With r²SCAN, we obtain for trigonal Rb2Ti2C9S4 in #164 a shear modulus of 37 GPa and an E of 94 GPa.

Calculations on FePd2 in I4/mmm with r²SCAN yield a shear modulus of 42 GPa and an E of 117 GPa.

Calculations on La2MoO5 in Pnma with r²SCAN yield a shear modulus of 18 GPa and an E of 50 GPa.

With r²SCAN, we obtain for ZrTcO4 in P2/c a shear modulus of 75 GPa and an E of 201 GPa.

With r2SCAN+U, we obtain for Ca2Cu3Mn3Ti2Tc6O24 in R-3 a shear modulus of 97 GPa and an E of 253 GPa.

Calculations on monoclinic Cs3Cd2VS6 in #15 with r2SCAN+rVV10 yield a shear modulus of 7 GPa and an E of 18 GPa.

With GGA-PBEsol, we obtain for MoMnC in Fdd2 a shear modulus of 128 GPa and an E of 320 GPa.

With r2SCAN+rVV10, we obtain for cubic YIrTe in #216 a shear modulus of 54 GPa and an E of 141 GPa.